[r2SCAN on r2SCAN+rVV10 geometries] clean Mo(110), intact adsorbed tricarbonyl(2,3-dimethylbutadiene)ruthenium, adsorbed at an areal density of 0.89/nm² (remark: at best metastable, as a reacted form is lower): work function (WF) of the surface with the adsorbed species = 3.95 eV
[r2SCAN on r2SCAN+rVV10 geometries] bare Ir(111), intact adsorbed SiH(NMe2)3, coverage 0.98 per nm² (remark: at best metastable, as a reacted form is lower): work function (WF) of the surface with the adsorbed species = 3.78 eV
[r2SCAN on r2SCAN+rVV10 geometries] TiN(111), with a full layer of O in the places of the next N, and H on one O in three, intact adsorbed benzaldehyde, coverage 1.08 per nm² (remark: an idealized termination; a bond of the surface opens): work function (WF) of the surface with the adsorbed species = 4.29 eV
[r2SCAN on r2SCAN+rVV10 geometries] bare CoSi2(111), ending in a Si-Co-Si trilayer, reacted TaCl5 (split into Cl3Ta (on Co and Si), Cl (on Si) and Cl (on Co and Si)), coverage 0.91 per nm² (remark: other products may be lower): work function (WF) of the surface with the adsorbed species = 5.39 eV
[r2SCAN on r2SCAN+rVV10 geometries] bare, unpassivated (110) NiAl, intact adsorbed WCl5, adsorbed at an areal density of 1.08/nm²: work function (WF) of the surface with the adsorbed species = 5.70 eV
[r2SCAN on r2SCAN+rVV10 geometries] Ru(0001)-(2×2) with 0.25 ML of O in hcp sites, reacted COS (split into CO (on Ru) and S (on Ru)), adsorbed at an areal density of 0.99/nm² (remark: other products may be lower): work function (WF) of the surface with the adsorbed species = 5.48 eV
[r2SCAN on r2SCAN+rVV10 geometries] bare Cu(111), reacted GeH4 (split into GeH3 (on Cu) and H (on Cu)), coverage 1.14 per nm² (remark: other products may be lower): work function (WF) of the surface with the adsorbed species = 4.69 eV
[r2SCAN on r2SCAN+rVV10 geometries] bare, unpassivated (110) RuAl, intact adsorbed SiH3(NEt2), adsorbed at an areal density of 1.00/nm² (remark: at best metastable, as a reacted form is lower): work function (WF) of the surface with the adsorbed species = 4.09 eV
[r2SCAN on r2SCAN+rVV10 geometries] bare (001) surface of C54-TiSi2, intact adsorbed NO, adsorbed at an areal density of 0.64/nm² (remark: the thin slab distorts; the surface is metastable, as it has a lower form; at best metastable, as a reacted form is lower): work function (WF) of the surface with the adsorbed species = 4.02 eV
[r2SCAN on r2SCAN+rVV10 geometries] clean NiSi(010) (Pnma setting, b the shortest axis), reacted SiH2Cl2 (split into ClH2Si (on Ni and Si) and Cl (on Si)), adsorbed at an areal density of 0.89/nm² (remark: the thin slab distorts; the surface is metastable, as it has a lower form; other products may be lower): work function (WF) of the surface with the adsorbed species = 4.77 eV
[r2SCAN on r2SCAN+rVV10 geometries] clean Rh(111), reacted HCOOH (split into CHO2 (on Rh) and H (on Rh)), adsorbed at an areal density of 1.01/nm² (remark: other products may be lower): work function (WF) of the surface with the adsorbed species = 5.23 eV
[r2SCAN on r2SCAN+rVV10 geometries] clean W(110), reacted Ta(NMe2)5 (split into C8H24N4Ta (on W) and C2H6N (on W)), adsorbed at an areal density of 0.88/nm² (remark: other products may be lower): work function (WF) of the surface with the adsorbed species = 3.17 eV